Calculated properties

## trigonal CrSeTe (space group #156)
rVV10 results
mean atomic volume: 23.9 Å^3/atom

## rhombohedral Al3CoTa2 (space group #166), at 2.5 GPa
r2SCAN+rVV10 results
mean atomic volume: 14.3 Å^3/atom